Computed values

Within PBE, CsRbSnBrCl5 [Imm2, orthorhombic] is found to have an energy of mixing from CsRbSnBr6 and CsRbSnCl6 in the F-43m structure of 1.975 meV/atom.
CsRbSnBr2Cl4 [I-4m2, tetragonal] was studied in TPSS (remark: doubtful: it includes the strain energy of another functional's geometry), where its energy of mixing from CsRbSnBr6 and CsRbSnCl6 in the F-43m structure equals 3.047 meV/atom.